PBEsol gives LuInSe₂ (lutetium indium selenide) (R3̄m) a bulk modulus B_0 of 44 GPa. PET-OMat-S (machine-learned potential) gives Mn2Pt2Ni7 (C2/m) a lowest optical-branch frequency at the BZ center (negative for an imaginary mode) of 83.01 cm-1. MACE-MPA-0+D3(BJ) (machine-learned potential) predicts that CdHgZn₂Te₄ (cadmium mercury zinc telluride) (Pmm2) (Pm ordering, 62% unlike pairs) has a V/N of 31.8 Å³/atom. PBEsol predicts that NbMo2SiC4 (P3m1) (P3m1 order with 40% unlike pairs) has a V/N of 12.3 Å³/atom. MACE-MPA-0 (machine-learned potential) predicts that ordered AgTe₀.₅S₀.₅ (Cmc2₁) has a V/N of 25.8 Å³/atom. PBEsol gives the Pt-Rh-Co compound Pt₃RhCo₆ (P3m1) an electronic density of states near the Fermi level (within about 0.2 eV) of 1.032 states/eV per atom, a spin polarisation in the vicinity of the Fermi level of -36.88 % and a maximum atom-resolved spin moment of 1.912 μB. PBEsol gives SnCdSSe (Pmmn) a calculated band gap of 0.00 eV. vdW-DF-cx predicts that CuInSn₂O₆ (copper indium tin oxide) (R3) (-1% axial strain in the [112̄0] direction) has an energy relative to the unstrained structure of 0.641 meV/atom and a stress along the uniaxial loading direction (positive for tension) of -1.665 GPa. HSE06 predicts that Ba₂SrZr₂TiO₉ (P3̄m1) has a CBM effective mass of 0.60 m₀. PBEsol predicts that Cd4Zn2S3Te3 (P3m1) (remark: without LO-TO splitting) has a highest optical phonon frequency at Γ of 314 cm-1. r2SCAN+rVV10 gives AuNCO (Pm) a formation enthalpy of 0.54 eV/atom. LDA gives Al₂In₄N₃As₃ (Amm2) a calculated band gap of 0.00 eV. PBEsol+SOC predicts that the V-W-Mo compound V₂W₂Mo₃ (C2/m) has an electronic density of states near the Fermi level (within about 0.2 eV) of 0.521 states/eV per atom. HSE06 predicts that BaCaSbBr (R-3m) (remark: doubtful: it includes the strain energy of another functional's geometry) has a formation enthalpy of -1.70 eV/atom. vdW-DF3-opt1 predicts that Ta2Mo2S7Te (P3m1) has a formation enthalpy of -1.03 eV/atom. GLLB-SC predicts that hexagonal zinc(II) selenide (+3% axial strain in the [112̄0] direction) has a CBM effective mass of 0.12 m₀. Measurements on unstrained ZnSe (F-43m) find an electron mass of 0.142 m_e (from low-temperature measurements).